First-principles data

With r2SCAN meta-GGA, we obtain for a neutral Pt-on-Cr antisite in CrPt2Pd in P4/mmm (32-atom cell) a density of states N(E) averaged over approximately E_F ± 0.4 eV of 1.187 states/eV per atom, a degree of spin polarisation around E_F of 35.61 %, a total magnetic moment per cell of 21.2 Bohr magnetons and a maximum spin magnetic moment on a single atom of 3.366 Bohr magnetons.

With DFT (PBEsol), we obtain for AgHf2S4 in Fd-3m a density of states N(E) averaged over approximately E_F ± 0.4 eV of 0.373 states/eV per atom, a G_VRH of 21.73 GPa, an E_VRH of 60.44 GPa, an elastic constant C11 of 115.0 GPa, an elastic constant C12 of 80.89 GPa and an elastic constant C44 of 25.57 GPa.